Simulation summary

| formula | symmetry | functional | modulus of elasticity in shear [GPa] | Young's modulus [GPa] |
|---|---|---|---|---|
| Ca2 Nb1 O6 Y1 | P21/c | r²SCAN | 81 | 206 |
| SiTe | Cmc21 | r2SCAN+rVV10 | 19 | 46 |
| Ti3Sn | Pm-3m | r²SCAN | 49 | 128 |